crystal & symmetry & system & method & remark & result \\
\hline
Fe on Ga's site with added H near the interface of Al2O3 on GaN(0001) & - & at a depth of 3.4 Å in GaN, measured from interface 1 between its Ga face (0001) and Al$_{2}$O$_{3}$ & TASK & one site in one model; the passivant doesn't stay bonded at the defect; its depth differs with its charge; not checked against measurements & transition level above valence band of GaN (+1/0) 1.56 eV \\
pseudomorphic Si$_{0.5}$Ge$_{0.5}$/Si(001) & - & Ge atom (bonded to 1 Si at 2.42 Å and 2 Ge at 2.45 to 2.60 Å; 2.0 Å from the defect's centre; 4.9 Å into the Si0.5Ge0.5 from the interface) at a Si vacancy (charge 0; 3.5 Å into the Si0.5Ge0.5 from the interface) in a stack & DFT-HSE06 & one small model of the interface & intrinsic-atomic-orbital (IAO) charge of Ge (ground state) -0.04 e \\
the reaction Ir(EtCp)(chd)* → Ir(EtCp)* + chd* on Ir(111) precovered with 5.6 CO per nm² & - & 1.61 nm² cell, chd: 1,3-cyclohexadiene & harmonic transition-state theory on optB88-vdW//rev-vdW-DF2 & the same calculation in rev-vdW-DF2 missed its lab check on clean surfaces' barriers; the barrier may be too high, as the path starts above the reactants' lowest state; any barrier to entering the layer is left out; DFT didn't follow the whole path; may be too fast, as any rise to the separated fragments isn't counted & log10 of the reaction probability per collision from the gas (300 °C, if the layer doesn't block it) -4.9 \\
amorphous ternary oxide containing gallium and zinc in a mole ratio of 1 to 5 & - & O atom (bonded to 1 Ga and 2 Zn; 2.75 Å from the defect) at an O vacancy holding one H (charge -1; as H on metal; the missing O was bonded to 4 Zn; nearest metals Zn at 1.6 Å, Zn at 1.8 Å, Zn at 2.1 Å, Zn at 2.3 Å and Zn at 3.1 Å) & DFT-r2SCAN & not checked against measurements; a learned potential made the glass; it may ionize in a larger cell; metals trap two of the electrons, and in HSE06 such forms are almost never as stable as charge +1; without the cell's charged background, about 0.2 eV higher per unit of positive charge; with the core hole its sign may differ & initial-state O 1s binding-energy shift (relative to its element's mean in the defect-free film) -0.18 eV; initial-state O 1s binding-energy shift (relative to the same atom without the defect) 0.07 eV \\
OH-terminated α-cristobalite SiO$_{2}$(101) with 4.9 single Si-OH groups per nm² & - & band of the O-H stretch of OH bonded to Si (one mode per cell) at the reacting site before the step O-SiMe3* + AlMe2(OiPr) → O-AlMe(OiPr)* + SiMe4 (earlier: SiMe3(NMe2) binds at O-H and loses NMe2 as HNMe2), A$_{cell}$ = 1.6 nm² & rev-vdW-DF2 & - & mean length of the stretching bonds 0.974 Å \\
cubic Co & Fm$\bar{3}$m & pair of nitrogen interstitials, periodic simulation cell of 108 sites & DFT-r2SCAN & not checked against measurements; r2SCAN overstates cobalt's moment; only an order of magnitude, with no vibrational entropy & log10 of the equilibrium pairing constant (the pairs' concentration over the product of the lone atoms', all per host atom, in dilute solution at 100 °C) 3.3; log10 of the equilibrium pairing constant (the pairs' concentration over the product of the lone atoms', all per host atom, in dilute solution at 400 °C) 2.1 \\
monolayer of MgBr$_{2}$ stacked on an identically oriented HfSe$_{2}$ monolayer in the AbC BcA arrangement & - & stacking notation starts at the bottom, capitals mark anions, common in-plane lattice imposed on the layers & DFT (LDA) & not checked against measurements & energy relative to AbC AbC stacking 13.49 meV per unit cell; interlayer spacing between the facing atomic planes 3.145 Å; electrostatic potential step (vacuum above minus below) 81.8 mV; interlayer shear mode of rigid layers 11.3 cm-1; interlayer breathing mode of rigid layers 29.5 cm-1 \\
beta-Si$_{3}$N$_{4}$ & - & C–B defect pair (C$_{\mathrm{N}}$–B$_{\mathrm{Si}}$), N site surrounded by 3 Si atoms averaging 1.73 Å away, m$_{tot}$(q = +1) = 1 μB, m$_{tot}$(q = 0) = 0 μB & DFT-r2SCAN & such values missed their lab check & effective phonon energy (charge +1, along the +1/0 configuration coordinate) 51 meV; relaxation energy (charge 0, from the geometry of charge +1) 1.58 eV; Huang Rhys factor (charge 0, from the geometry of charge +1) 21; effective phonon energy (charge 0, along the +1/0 configuration coordinate) 71 meV; emission width at 0 K (electron capture at charge +1) 0.49 eV \\
the gas-phase abstraction VOCl3 + SiCl3 → VOCl2 + SiCl4 & - & - & ωB97M-V//ωB97X-D3(BJ) & this method missed its lab check on transition metals' reaction enthalpies & reaction enthalpy at 298 K -176.2 kJ/mol; Gibbs energy of reaction at 100 °C and 1 bar -174.6 kJ/mol; Gibbs energy of reaction at 200 °C and 1 bar -173.8 kJ/mol; Gibbs energy of reaction at 300 °C and 1 bar -173.0 kJ/mol; Gibbs energy of reaction at 400 °C and 1 bar -172.1 kJ/mol \\
AlN & - & Li–B defect pair (Li$_{\mathrm{Al}}$–B$_{\mathrm{Al}}$), charge -1, spin 1/2, about C1 symmetry, nucleus: Al with 4 N at 1.87 to 1.95 Å, 1.95 Å from the atom with the most spin & PBEsol on HSE06 geometries & the isotropic part lacks core polarization & isotropic ²⁷Al hyperfine coupling a -21.1 MHz; axial ²⁷Al hyperfine coupling b (A∥ = a + 2b) 0.63 MHz \\
NiSi2 & Fm-3m & dissolved Zn, rich limits set by the pure elements or spontaneous vacancies, ignoring other compounds & PBEsol on r2SCAN geometries & not checked against measurements & equilibrium activation energy of diffusion as an interstitial, from its most stable site (Ni-rich) 5.37 eV; equilibrium activation energy of diffusion as an interstitial, from its most stable site (Si-rich) 4.69 eV \\
Sr(C$_{3}$H$_{3}$O$_{4}$)(H$_{2}$O)$_{6}$⁺ (aq) & - & dodecahedral, singlet, ligand bound by 2 carboxyl O, protonated at carboxyl O; ligand, in any protonation state: malonate & ωB97M-V/SMD//B3LYP-D4 with no outer waters & - & lowest Wiberg bond order from Sr to the ligand's carboxyl O 0.05; highest Wiberg bond order from Sr to the ligand's carboxyl O 0.06; Wiberg bond order from Sr to water 0.05 \\